Simulation summary

## bare hex-La2O3(0001), ordered monolayer of the phosphonic acid C12H27O3P (R-PO(OH)2 → RPO3H* + H*, R = dodecyl, H* on a surface anion), 4.99 × 10¹⁴ molecules/cm², 2 per cell
rev-vdW-DF2 results
remark: not checked against measurements; protons moved, so the layer isn't quite the equation's product; includes a rearrangement of the surface
ΔE_rxn per molecule (vs uncoated surface + gas, negative if favourable): -3.26 eV
areal reaction energy ΔE/A (uncoated surface and gas as reference, ΔE < 0 favorable): -16.3 eV/nm²

## GaAs(110) with 1 ML OH atop surface Ga and 1 ML H atop surface As (one per site), band of the O-H stretch of OH bonded to Ga (4 modes per cell) at the reacting site before the step O-H* + SiMe3(NMe2) → O-SiMe3* + HNMe2, 1.4 nm² supercell
rev-vdW-DF2 results
average length of the stretching bonds: 0.974 Å

## TiSi2 (space group Fddd), free-standing 1.24 nm thick (010) film, with a the shortest axis and c the longest, 18 atomic layers, both faces Si-terminated and cut 0.72 Å above the next Ti layer, with 4.9 N atoms/nm² adsorbed in an ordered layer on the top face
PBEsol on rescaled r²SCAN geometries results
remark: partly reconstructed from the ideal cut
Fermi-level DOS normalized per conductor atom: 0.383 states/(eV atom)

## diamond-cubic Ge (space group Fd-3m), N on Ge's site next to interstitial O, at the measured lattice, charge -1, C1 symmetry
r2SCAN results
average distance between the defect O and its 2 neighbouring Ge atoms in a supercell of 64 lattice sites sampled at a single k-point: 1.778 Å
average distance between the defect N and its 3 neighbouring Ge atoms in a supercell of 64 lattice sites sampled at a single k-point: 1.920 Å
total magnetic moment (spin contribution): 0 μB